First-principles data

trigonal TaMo2Se2Te4 (P3m1); r2SCAN+rVV10; density of states within about 0.2 eV of the Fermi level 0.428 states/eV per atom